DFT results

We ran r2SCAN+rVV10//rev-vdW-DF2 on the cyclo-CCCH₂CH₂CHCHCHCH₂ adsorption structure on IrAl(110) with Al/Ir surface termination (remark: the same calculation in rev-vdW-DF2 missed its lab check) and found that its formation energy (reference species: CH₄(g), H₂(g)) is 8.10 eV.
When the band of the Si-H stretch of SiH3 bonded to Si (mixed with the symmetric Si-H stretch of SiH2 bonded to Ge and Si; 3 modes per cell) at the reacting site after the step Si2H6(g) → Si2H5* + H* (at neighbouring atoms of two dimers in one row (bare Si and bare Ge)) on bare silicon (001) surface with a 2×1 reconstruction (2.4 nm² surface cell) is calculated with rev-vdW-DF2 (remark: the product may have lower forms), the ω_harm (intensity-weighted mean) is 2141 cm⁻¹.
When the RhCl₃* → RhCl₂* + Cl* step on the Si-terminated RhSi(011) slab (MnP prototype, axes b < a < c) is calculated with harmonic transition-state theory on r2SCAN+rVV10//rev-vdW-DF2 (remark: the same calculation in rev-vdW-DF2 missed its lab check on barriers; the barrier may be too low, as DFT didn't follow the whole path; it probably has a faster way to split), the log10 of the forward rate coefficient in s⁻¹ at 200 °C is 8.0, the log10 of the forward rate coefficient in s⁻¹ at 300 °C is 8.9, the log10 of the forward rate coefficient in s⁻¹ at 400 °C is 9.5, the log10 of the reverse reaction rate per site in s⁻¹ at unit coverages and 300 °C is 1.0 and the log10 of the reactive sticking coefficient at 300 °C is 0.0.
When a free-standing (100) film of 8 cation layers cut from tetragonal (P42/nmc) HfO2 (indexed on a 3.6 × 3.6 × 5.2 Å cell, with 2 × (O replaced by 2 F) on each face per 37 Å² cell) is calculated with r2SCAN+rVV10 (remark: not checked against measurements; it may have no barrier to the lower form; only metastable), the d_1,2 (cation layers numbered from the surface, mean of both surfaces) is 1.693 angstrom, the d_2,3 (cation layers numbered from the surface, mean of both surfaces) is 1.811 angstrom, the d_3,4 (cation layers numbered from the surface, mean of both surfaces) is 1.761 angstrom and the d_4,5 (cation layers numbered from the surface, mean of both surfaces) is 1.805 angstrom.
When H2O adsorbed on a full inhibitor layer of pyridine (bound by pyridine → C5H4N* + ½ H2; 4.5 per nm²) on bare TiN(100) (1.78 nm² cell, gas at 10 Pa) is calculated with transition-state theory on r2SCAN+rVV10 (remark: this method missed its lab check on layers' densities and losses), the log10(equilibrium coverage) of the molecularly adsorbed species at 250 °C, as a fraction of sites and with reactions neglected is -3.1.
We ran r²SCAN on an H atom (neighbours Ga at 1.62 Å (which has 3 O), In at 1.91 Å (4 O); nearest O at 2.76 and 2.76 Å) at an O vacancy holding one H (charge -1; as H on metal; the missing O was bonded to 2 In and 1 Ga; nearest metals Ga at 1.7 Å, In at 1.9 Å, Ga at 3.3 Å, Zn at 3.6 Å and In at 3.7 Å) in low-density a-InGaZnO₄ model with ρ = 4.75 g·cm⁻³ (remark: such values missed their lab check, which had only other elements; a learned potential made the glass; it may ionize in a larger cell; metals trap two of the electrons, and in HSE06 such forms are almost never as stable as charge +1) and found that its ²H quadrupolar coupling constant (C_Q) is 0.098 MHz and its quadrupolar asymmetry parameter ηQ is 0.07.
We ran r²SCAN on the (21-31) twin boundary in hcp Ru with W solute (solute replacing Ru at 1.6 Å from the GB plane, coverage of 1 atom per 0.93 nm²) (remark: this method missed its lab check) and found that its solute segregation energy, referenced to a substitutional site in bulk Ru (negative values favour segregation) is -0.07 eV.
When a pair made of H in an interstitial position and a B-for-Be substitution (Hᵢ–B_Be) in wurtzite BeO (charge -2, C1 symmetry, local vibrational mode: the 2nd highest of 3, a bend or wag of H across its bond to B) is calculated with PBEsol at r2SCAN's lattice, the harmonic wavenumber is 1264 cm⁻¹.